Calculated properties

Calculations on InMgTlCl$_{6}$ (P312, trigonal) with B3PW91 yield a volume of 30.4 Å³/atom.
Calculations on SnCa$_{2}$Se$_{3}$ (P-3m1, trigonal) with DFT (PBEsol) yield a volume of 25.9 Å³/atom.